Simulation summary

At the MACE-MPA-0 (machine-learned potential) level, a neutral niobium monovacancy (site 1 of 2) in alpha-diniobium carbide (Pnma) (24-atom cell, C-rich) shows a defect formation energy of 3.19 eV.